formula & symmetry & method & bulk modulus [GPa] & expt. \\
\hline
Na₈Cd & #139 & r²SCAN+rVV10 & 10 & - \\
Rh₄Zn₃Sb & #139 & r²SCAN & 194 & - \\
V₂Ru₂Ge & #139 & r²SCAN & 244 & - \\
Pd₅AlSe₂ & #139 & r²SCAN & 40 & - \\
heideite (FeTi₂S₄) & - & r²SCAN & 72 & - \\
cubic BAs & F-43m & r²SCAN & 141 & bulk modulus 148 GPa (cubic) \\
LiBa₂AlSi₂ & #72 & r²SCAN+rVV10 & 36 & - \\
HfTiZnN & #186 & r²SCAN & 150 & - \\